First-principles data

HISS run on silicon dangling bond backed by one germanium, one oxygen and one silicon atom near the interface of HfO2/SiO2 on Si0.5Ge0.5(001) strained to the silicon lattice, 0.7 Å into the Si0.5Ge0.5 from interface 1, the upper (001) face of Si0.5Ge0.5 against SiO2, total charge 0, reaction: Si• + NH3 → Si-NH2 + H (remark: one path at one site in one model; the released atom ends up bonded, not free; not checked against measurements) finished: energy change from the isolated neutral dangling bond and gaseous NH3 to the final state = -0.37 eV